Calculated properties

compound  space group  functional  result
monoclinic Ca5Ge2N6  C2/m  r2SCAN  hole effective mass along the b axis 1.3 m₀; hole eff. mass (24° from bc-plane normal) 2.1 m₀; effective mass of holes in a direction inclined at 2° to [10−1] 6.9 m₀
rhombohedral Cu2RbSbBr6  R-3  r2SCAN+rVV10  basal-plane hole effective mass 12 m₀
alpha-Al2S3  P61  r2SCAN  basal-plane hole effective mass 2.5 m₀; effective hole mass along the crystallographic c axis 1.2 m₀
hexagonal ZnRbSb  P-6m2  r2SCAN+rVV10  basal-plane hole effective mass 0.25 m₀; effective hole mass along the crystallographic c axis 6.8 m₀